First-principles data

Calculations on a slab model of the (100) surface of Rh3Sn4 (around 12 angstroms thick, outermost rhodium swapped out for copper) with HISS yield a density of states N(E) averaged over approximately EF ± 0.2 eV of 0.440 states/eV per atom.

With DFT-PBEsol, we obtain for WMoC2 (space group Imm2) a density of states N(E) averaged over approximately EF ± 0.2 eV of 0.181 states/eV per atom.

With DFT-PBEsol, we obtain for the (11-20) facet of SrAuAg (space group P-6m2) (7.1 Å thick film) a density of states N(E) averaged over approximately EF ± 0.2 eV of 0.314 states/eV per atom.

With DFT-r2SCAN, we obtain for the (11-20) facet of CoCu2 (space group P-6m2) (7.4 Å thick film) a density of states N(E) averaged over approximately EF ± 0.2 eV of 0.472 states/eV per atom and a largest local spin magnetic moment μ_spin of 2.065 μB.

With DFT-r2SCAN, we obtain for a slab model of the (110) surface of LaCu2 (slab thickness of about 13 Å) a density of states N(E) averaged over approximately EF ± 0.2 eV of 0.683 states/eV per atom.

With optB88-vdW, we obtain for the (110) surface of Pt5PdCu4 (space group P4/mmm) (7.7 Å film) (remark: doubtful) a density of states N(E) averaged over approximately EF ± 0.2 eV of 1.086 states/eV per atom.

With DFT-r2SCAN, we obtain for the (100) facet of TiV2WN2 (space group Imm2) (5.9 Å thick film) a density of states N(E) averaged over approximately EF ± 0.2 eV of 0.883 states/eV per atom.

With DFT-PBEsol, we obtain for the (0001) facet of Cu3Sn (space group P63/mmc) (4.2 Å thick film) a density of states N(E) averaged over approximately EF ± 0.2 eV of 0.519 states/eV per atom.